* non-crystalline HfO2 (OH coverage 6.7 nm⁻²) carrying the adduct of O-H* + Ru(cymene)(chd) → O-Ru(cymene)(chd·H)*, reaction Ru(cymene)(chd·H)* + H2 → RuH(cymene)(chd·H)* + H* (with that H on an atom that held the fragment), surface cell area 1.19 nm², p = 10 Pa: transition-state theory on HSE06-D3(BJ)//r²SCAN+rVV10 (remark: not checked against measurements; a lower path may exist; one patch of a glass that a learned potential made; with estimated vibrations) log10 of the rate constant of the reaction from the adsorbed state in s⁻¹ (250 °C) -2.5